First-principles data

formula & space group & case & functional & remark & result \\
\hline
O6 Sc2 Ti1 V1 & No. 146 & at 300 K & r²SCAN+U & - & cubic forces at classical thermal displacements percent of harmonic 15; four phonon percent of heat carrying phonons scattering 3; tunnelling percent of conductivity 3 \\
Na3TaF8 & C2/c & electrons & HSE06 with spin–orbit coupling & The electrons are so heavy that they may hop rather than move in bands, which the calculation assumes & Seebeck coefficient at 300 K (doping 1e+18 per cm³) -749 μV/K; Seebeck coefficient at 300 K (doping 1e+19 per cm³) -550 μV/K; Seebeck coefficient at 300 K (doping 1e+20 per cm³) -353 μV/K; Seebeck coefficient at 300 K (doping 1e+21 per cm³) -162 μV/K \\
huntite-type holmium aluminum borate & - & - & r²SCAN & - & elastic constant (C11) 423 GPa; elastic constant (C12) 214 GPa; elastic constant (C13) 99.6 GPa; elastic constant (C33) 280 GPa; elastic constant (C44) 75.9 GPa; elastic constant (C14) 26.0 GPa \\
La4 N2 Te3 & No. 12 & at 600 K & r²SCAN+rVV10 & - & lattice thermal conductivity (a) 0.60 W/(m K); lattice thermal conductivity (b) 1.6 W/(m K); lattice thermal conductivity (c) 0.72 W/(m K) \\